r2SCAN run on Ir2Hf2Mg (space group #127) finished: reflectance (450 nm) = 46 %, reflectance (550 nm) = 43 %, reflectance (633 nm) = 44 %, reflectance (650 nm) = 44 %
r2SCAN run on MnVSb (space group #216) finished: reflectance (450 nm) = 44 %, reflectance (550 nm) = 38 %, reflectance (633 nm) = 43 %, reflectance (650 nm) = 44 %
r2SCAN run on AuCaSb (space group #186) finished: reflectance (450 nm) = 55 %, reflectance (550 nm) = 59 %, reflectance (633 nm) = 54 %, reflectance (650 nm) = 52 %
r2SCAN run on WNb4Ta4 (space group #139) finished: reflectance (450 nm) = 50 %, reflectance (550 nm) = 48 %, reflectance (633 nm) = 51 %, reflectance (650 nm) = 52 %